DFT results

r2SCAN meta-GGA run on IrTl3Na3O8 in R-3m finished: current spin polarisation P = -100 %
r2SCAN+rVV10 run on VCr2K3Te6 in C2/m finished: current spin polarisation P = 93 %
r2SCAN+rVV10 run on Ba4As2I in R-3m finished: current spin polarisation P = 42 %
r2SCAN meta-GGA run on Hg2Rb5F12 in C2/m finished: current spin polarisation P = -100 %
r2SCAN+U run on Tc2NiRbO8 in C2/m finished: current spin polarisation P = -100 %
r2SCAN meta-GGA run on Ra4RbF10 in I4/mmm finished: current spin polarisation P = -100 %
r2SCAN+rVV10 run on Pu3PaK4Te8 in R-3m finished: current spin polarisation P = 100 %
r2SCAN+U+rVV10 run on MnPb2CsBr8 in P-1 finished: current spin polarisation P = 100 %
r2SCAN+rVV10 run on U2La2Se9 in Pmma finished: current spin polarisation P = -54 %
r2SCAN+rVV10 run on Ba2TeBr2F in Ibam finished: current spin polarisation P = -6 %
r2SCAN+U run on Pu2Rb2Br7 in Cmmm finished: current spin polarisation P = 100 %
r2SCAN+rVV10 run on PuIBr in C2/m finished: current spin polarisation P = 100 %
r2SCAN+U+rVV10 run on CuNiF2 in R-3m finished: current spin polarisation P = 2 %
r2SCAN+rVV10 run on MgEuBaAs2 in Cmc2_1 finished: current spin polarisation P = 65 %
r2SCAN+U+rVV10 run on Rb3Cr2Cl7 in I4/mmm finished: current spin polarisation P = 100 %
r2SCAN+U+rVV10 run on Co3TeO8 in R-3m finished: current spin polarisation P = -100 %